Calculated properties

## low-density amorphous structure of InGaZnO4 at 4.75 grams per cubic centimetre, O atom (neighbours Ga at 1.82 Å (which has 4 O), Zn at 1.97 Å (4 O), Zn at 2.03 Å (4 O); H at 2.29 Å; 2.29 Å from the defect) at an O vacancy holding one H (charge -1; as H on metal; the missing O was bonded to 3 In; nearest metals In at 1.6 Å, In at 1.9 Å, In at 2.1 Å, Zn at 3.0 Å and Zn at 3.3 Å)
LAK on r2SCAN geometries results
remark: such values missed their lab check; a learned potential made the glass; it may ionize in a larger cell; metals trap two of the electrons, and in HSE06 such forms are almost never as stable as charge +1; the sign means little, as η is near 1
quadrupole coupling C_Q of ¹⁷O: 4.99 MHz
field-gradient asymmetry η: 0.84

## Si(100)-(2×1), with one F on each dimer atom, etch step F2(g) → F (on a further Si and a further Si) + F (on the site's neighbour Si), with the surface's Si-Si parted (the first reaction of F2 near the Si-Si dimer bond of (*Si)2(*SiF)SiF; biaxially strained by -2%), 1.14 nm² cell
r2SCAN+rVV10 results
change in the cell's outward dipole (with the products adsorbed, from the surface before the step): -0.02 e Å

## lanthanum and tantalum co-doped tetragonal-phase Hf0.5Zr0.5O2 (P42/nmc), at 6.25% and 6.25% of cation sites, respectively, fully relaxed Hf14Zr14La2Ta2O64 supercell, one special quasi-random structure
DFT-r2SCAN results
remark: not checked against measurements
shortest edge of the pseudocubic cell: 5.111 Å
middle edge of the pseudocubic cell: 5.125 Å
longest edge of the pseudocubic cell: 5.237 Å

## the gas-phase reaction SeH(SH) → SeH + SH
a collision-limit estimate on CCSD(T)//PBE0-D3(BJ) results
remark: not checked against measurements
log10 of an upper bound on the high-pressure rate constant in s⁻¹ (200 °C): -8.8
log10 of an upper bound on the high-pressure rate constant in s⁻¹ (300 °C): -4.4
log10 of an upper bound on the high-pressure rate constant in s⁻¹ (400 °C): -1.3

## reaction Rh(EtCp)(chd)* → Rh(EtCp)* + chd* on Rh(111), chd: 1,3-cyclohexadiene
r2SCAN+rVV10//rev-vdW-DF2 results
remark: this method puts whole depositions too far uphill; the slab's lower magnetic state isn't used
reaction energy (each species adsorbed separately): -2.28 eV

## V_O defect in amorphous In-Ga-Zn oxide, In/Ga/Zn = 1/2/1, E_F at the CBM, referenced to ½O2
DFT-HSE06 results
remark: a learned potential made the glass; not checked against measurements
standard deviation over samples of the lowest formation energy plus long-range migration barrier (charge +2): 0.33 eV

## OH-terminated amorphous TiO2 (4.1 OH nm⁻²), reaction O-[C3H9Si]* + Ru(EtCp)2 → O-Ru(EtCp)* + [C3H9Si]EtCp (Ru(EtCp)2 = bis(ethylcyclopentadienyl)ruthenium) at a full inhibitor layer of (dimethylamino)trimethylsilane (bound by SiMe3(NMe2) + H* → SiC3H9* + C2H7N; 3.4 per nm²), less one molecule per cell,, supercell area of 1.46 nm²
r2SCAN+rVV10 results
remark: one patch of a glass that a learned potential made
Bader charge of the reacting O atom at the transition state: -1.26 e
Bader charge of the reacting Si atom at the transition state: 2.92 e
Bader charge of the reacting Ru atom at the transition state: 0.79 e
Bader charge of the reacting C atom at the transition state: -0.44 e

## (Zn, Si)-codoped AlN in the rocksalt structure (12.5% and 12.5% of cation sites, respectively), fully relaxed Al36Zn6Si6N48 supercell, one special quasi-random structure
HSE06 on r2SCAN+rVV10 geometries results
remark: this method missed its lab check
computed band gap (counting any defect levels): 4.3 eV

## gas-phase dissociative ionization e⁻ + GaMeEt → GaMe + C2H5⁺ + 2 e⁻
B2GP-PLYP-D3(BJ)//ωB97X-D3(BJ) results
remark: not checked against measurements
thermochemical threshold energy at 0 K: 9.29 eV

## polar orthorhombic (Pca21) Hf0.5Zr0.5O2 with Ni on 6.25% of the cation sites and compensating vacancies on 3.12% of the O sites, fully relaxed Hf15Zr15Ni2O62 supercell, one special quasi-random structure
DFT-HSE06 results
remark: not checked against measurements
Hill bulk modulus: 204 GPa
Hill shear modulus: 98 GPa

## amorphous hydrogenated silicon-rich nitride (SiN:H) with 13 atomic percent hydrogen (simulation cell Si52N56H16), reaction Si-N + H2 → Si-H + H-N of one molecule with one Si-N bond, one typical bond, r = 1.71 Å, θ(Si–N–Si) = 105°/117° to it, nearest neighbors of attacked Si: 4 N, of leaving N: 3 Si
r2SCAN+rVV10 results
remark: this method missed its lab check on reaction energies; the glass is a bond-switching model; the attacked bond doesn't fully break
free energy of reaction (each gas at 1 bar, 25 °C): 1.71 eV
free energy of reaction (each gas at 1 bar, 400 °C): 2.22 eV
free energy of reaction (each gas at 1 bar, 900 °C): 2.91 eV

## fourth transition state in the aqueous cleavage of the Si-O bond of SiF2-O in the ring SiF2O(SiH2O)4 (a cluster model of SiO2) by acid hydrolysis with H3O⁺, 3 further explicit waters, etchant at 1 mol/L, associative path; at this point: Si-O breaks
ωB97M-V/SMD//B3LYP-D4 results
Si-O Wiberg bond order (bond to the leaving group): 0.19
intrinsic atomic orbital charge on the central Si: 2.03 e
intrinsic atomic orbital charge on the leaving O: -0.86 e

## GaN (P63mc) with Ge on 6.25% of the Ga sites (2.7×10²¹ cm⁻³), periodic array of neutral dopants, at the undoped r2SCAN lattice, no spin-orbit coupling
TASK on r2SCAN geometries results
remark: the same calculation in HSE06 missed its lab check
optical effective mass along c (undoped host with as many electrons in rigid bands): 0.557 m_e
optical effective mass perpendicular to c (undoped host with as many electrons in rigid bands): 0.629 m_e

## wurtzite GaN, lithium atom occupying a gallium lattice site, charge +1, spin 3/2, about Cs symmetry, nucleus: Ga with 4 N at 1.93 to 1.96 Å, 1.96 Å from the atom with the most spin, mean of 2 alike
PBEsol on HSE06 geometries results
remark: a lower, rearranged state exists; the ground state is unsure; the isotropic part lacks core polarization
isotropic ⁶⁹Ga hyperfine coupling a: -24.4 MHz
axial ⁶⁹Ga hyperfine coupling b (A∥ = a + 2b): 0.76 MHz

## Ru(0001)-p(2×2)-O (θ = 1/4, hcp sites), N atom (bonded to N and O) of intact adsorbed N2O, coverage 0.99 × 10¹⁴ cm⁻²
r2SCAN ΔSCF on r2SCAN+rVV10 geometries results
remark: not checked against measurements; at best metastable, as a reacted form is lower
core-level N 1s binding-energy shift (relative to N bonded to N and O in gaseous N2O, after adding the adsorbate-free surface's work function): -4.54 eV
initial-state part of the N 1s shift (relative to N bonded to N and O in gaseous N2O, after adding the adsorbate-free surface's work function): 0.68 eV
final-state (screening) part of the N 1s shift (relative to N bonded to N and O in gaseous N2O, after adding the adsorbate-free surface's work function): -5.22 eV

## graphene-supported Cu_6 cluster, lowest-energy isomer identified, without surface reaction
r2SCAN+rVV10 results
remark: this method missed its lab check
binding energy per atom against isolated adatoms (positive if bound): 1.67 eV
energy to detach one atom as an isolated adatom: 2.37 eV
energy per atom relative to the bulk metal: 1.84 eV
binding energy per atom against free atoms (positive if bound): 2.30 eV
energy to split into adsorbed clusters of 4 and 2 atoms: 2.38 eV
energy to split into adsorbed clusters of 3 and 3 atoms: 2.62 eV

## gas-phase dissociative ionization e⁻ + Zr(SiMe3)Cl3 → Zr(SiMe3)Cl2⁺ (rearranged) + Cl + 2 e⁻
ωB97M-V//ωB97X-D3(BJ) results
remark: not checked against measurements
thermochemical threshold energy at 0 K: 11.41 eV

## gas-phase dissociative attachment (e + AuCl(C2H4) → C2H4 + AuCl⁻)
PBE0-D3(BJ)//ωB97X-D3(BJ) results
remark: not checked against measurements
thermochemical threshold energy at 0 K: 0.06 eV

## gaseous TaCl3, name: tantalum trichloride
ωB97M-V//ωB97X-D3(BJ) results
remark: a ground state's spin is unsure; spin-contaminated
change in the cation's energy on relaxing from the neutral's geometry: -0.14 eV
change in the anion's energy on relaxing from the neutral's geometry: -0.31 eV

## the aqueous cleavage of the In-O bond of In(OH)2(H2O)-OGa(OH)2(H2O) (a cluster model of an oxide of In, Ga, Zn or Sn, such as IGZO or ITO) by oxalic acid, 3 further explicit waters, etchant at 1 mol/L, a path on which the metal first binds the new group
ωB97M-V/SMD//B3LYP-D4 results
remark: this method missed its lab check; no saddle was found, so a constrained structure stands in for it; includes the metal's uptake of water; the metal may hold too few waters; forms with a further bridge, which can be much lower, were left out
electronic energy of the second transition state relative to the separated reactants (In-O forms): -113.7 kJ/mol

## adsorbate layer of C2H5 on Al3Ti(110) with Al termination, A = 1.4 nm²
r2SCAN+rVV10//rev-vdW-DF2 results
remark: not checked against measurements; the surface itself rearranges; at best metastable in rev-vdW-DF2; may be far too high, as forms that rebuild the surface were set aside
mean formation energy per adsorbate (7.1 per nm², against CH4(g) and H2(g)): 1.54 eV
mean formation energy per adsorbate (10.0 per nm², against CH4(g) and H2(g)): 2.23 eV

## InMe3 adsorbed on amorphous SiO2 with 4.1 Si-CH3 per nm², coverage 0.69 per nm², reacted: split into InC2H6 (on O) and CH3 (on Si), 1 In-C bond opened
rev-vdW-DF2//r2SCAN+rVV10 results
remark: not checked against measurements; one small patch, and a learned potential made the glass; other products may be lower
reactive adsorption energy from the gas (negative if exothermic): -1.48 eV

## free pair of neutral magnesium and iron atoms, lowest state found, impact parameter b = 0, vs. E_cm
scalar-relativistic PBE0 results
remark: not checked against measurements
distance of closest approach (at 1000 eV): 0.4264 Å
distance of closest approach (at 3000 eV): 0.2807 Å

## amorphous In-Ga-Zn oxide (In:Ga:Zn = 1:4:1), 102 O atoms, defect-free, quenched sample 1
r2SCAN with semicore states results
remark: such values missed their lab check; a learned potential made the glass
mean size of the quadrupole coupling C_Q of ¹⁷O (over all): 4.53 MHz
mean size of the quadrupole coupling C_Q of ¹⁷O (over the 79 bonded to 3 metals): 5.03 MHz
mean size of the quadrupole coupling C_Q of ¹⁷O (over the 23 bonded to 4 metals): 2.79 MHz

## gaseous HfCl4(thf), name: tetrachloro(tetrahydrofuran)hafnium
ωB97M-V//ωB97X-D3(BJ) results
remark: not checked against measurements
vertical ionization energy: 10.82 eV
adiabatic ionization energy: 9.66 eV
vertical electron affinity: 0.21 eV
adiabatic electron affinity: 0.64 eV
anion vertical detachment energy: 1.45 eV

## Al-substituted m-phase Hf0.5Zr0.5O2 (P21/c) with an Al cation fraction of 6.25% and a compensating O-vacancy fraction of 1.56%, -3% biaxial strain relative to the polar phase's (001) plane, lowest-energy orientation for this phase, one Hf15Zr15Al2O63 SQS cell
r2SCAN+rVV10 results
effective coordination number of Al: 5.3
mean bond length of Al: 1.911 Å
effective coordination number of Hf: 6.5
mean bond length of Hf: 2.099 Å
effective coordination number of Zr: 6.4
mean bond length of Zr: 2.104 Å

## Mo (Im-3m), Ti-N pair (Ti on Mo's site and interstitial N), supercell of 108 sites, pair distance 2.15 Å, 4 shared host neighbours, N with 5 neighbouring Mo
DFT-r2SCAN results
change in the relaxation volume on pairing: 0.1 Å³
largest displacement of a host atom: 0.35 Å
Bader charge of Ti: 1.28 e
shortest Ti-Mo distance: 2.76 Å
displacement of Ti off the lattice site: 0.09 Å
Bader charge of N: -1.55 e

## 2H-WSe2, pair made of a phosphorus atom occupying a selenium lattice site and a chlorine atom occupying a selenium lattice site, 2H polytype, at the measured lattice, charge 0, atom: P with 3 W at 2.43 Å, part of the defect
DFT-r2SCAN results
Bader charge of P (ground state): -0.56 e

## V_OH defect (one H inside an O vacancy) in a-In-Ga-Zn-O with In:Ga:Zn = 1:1:2, charge +1, H coordinated by 2 Zn (1.69 Å, 1.72 Å), nearest-neighbour O of H at 2.60 Å
DFT-r2SCAN results
remark: a learned potential made the glass; this method's wavenumbers just missed their lab check
highest harmonic wavenumber of H: 1484 cm-1
Bader charge of H: -0.46 e

## Zr3Pd4 intermetallic (R-3), relaxed using the r2SCAN functional
DFT-HSE06 results
mean Fermi velocity: 3.74 ×10⁵ m/s

## gaseous NbF4(hmds), hmds: bis(trimethylsilyl)amido
PBE0-D3(BJ) results
shortest Nb-F distance (centre to ligand): 1.859 Å
longest Nb-F distance (centre to ligand): 1.887 Å
Nb-N distance (centre to ligand): 1.905 Å
intrinsic atomic orbital charge on the central Nb: 2.03 e
Bader charge on the central Nb: 2.96 e

## AlMe2Cl/Ge(111):Cl with one Cl on every top Ge atom, adsorbed without dissociation, 0.80/nm²
r2SCAN+rVV10 results
remark: not checked against measurements
adsorption energy (against half a free [AlMe2Cl]2 molecule): 0.34 eV